DFT results

With PBEsol, we obtain for MgScPtAu [F4̄3m] an elastic Debye temperature of 245.0 K.
Calculations on K₂NaI₂Br [Immm] with PBEsol yield an elastic Debye temperature of 148.7 K.
Calculations on CsKPdH₂ [I4mm] with PBEsol yield an elastic Debye temperature of 142.0 K.
With PBEsol, we obtain for W₂Co₃Al [Cmmm] an elastic Debye temperature of 438.2 K.